Calculated properties

Within HSE06+D3(BJ)//r²SCAN+rVV10, Sb_6 cluster on monolayer WS₂ (no chemical reaction with the support) (remark: the same calculation in r2SCAN+rVV10 missed its lab check; the flat form isn't level) is found to have an energy of the heaped or upright form less the flat-lying form of -1.87 eV. the second transition state in the aqueous cleavage of the Si-Si bond of Si(SiH3)(OH)2-SiH3 (a cluster model of silicon) by HO2⁻ (keeping its O-O bond) (3 further explicit waters, etchant at 1 mol/L, associative path; at this point: Si-Si breaks and H transfer) was studied in ωB97M-V/SMD//B3LYP-D4, where its Si(central)–Si(leaving) Wiberg index equals 0.15, its partial charge on the central Si from IAO population analysis equals 1.46 e and its q_IAO(leaving Si) equals -0.28 e. Within HSE06 (partly with r²SCAN force constants) + T-matrix and Boltzmann transport, Fe in an interstitial position (Feᵢ) in MgO in Fm3̄m, cubic (charge state +1, 3 unpaired electrons, free-carrier scattering neglected, defect concentration 1 × 10²⁰ cm⁻³) (remark: the same calculation in r2SCAN missed its lab check on dopants that give free carriers; the defect's scattering is probably a little low; leaves out scattering by the defect's spin or reorientation; rough, as an atom is too loosely held to be harmonic) is found to have a k_L (T = 200 K) of 40.3 W/m-K, a k_L (T = 400 K) of 25.9 W/m-K and a k_L (T = 600 K) of 18.4 W/m-K. trifluoroacetylacetone (enol) adsorbed on Ir(111), with a quarter layer of O in fcc hollows (2×2) (coverage 0.98 per nm², intact) was studied in r²SCAN+rVV10 (remark: not checked against measurements; a bond of the surface opens), where its binding energy to the surface (negative if bound) equals -2.05 eV.